Pd5Ni3Se8 [C2/m, #12]; vdW-DF-cx (remark: doubtful: it includes the strain energy of another functional's geometry); formation energy referenced to the P63/mmc phases of PdSe and NiSe 34.39 meV atom⁻¹
PdNiSe2 [Pnnm, #58]; SevenNet-l3i5 (machine-learned potential); formation energy referenced to the P63/mmc phases of PdSe and NiSe 6.150 meV atom⁻¹